{"compound": "Ge2SeTe", "space_group": "Cm", "system": "Cm order with 39% unlike pairs", "method": "PET-OMat-S (machine-learned potential)", "formation energy [eV per atom]": -0.15}
{"compound": "GaNbO4", "space_group": "P-4m2", "method": "DFT (PBEsol)", "formation energy [eV per atom]": -2.31}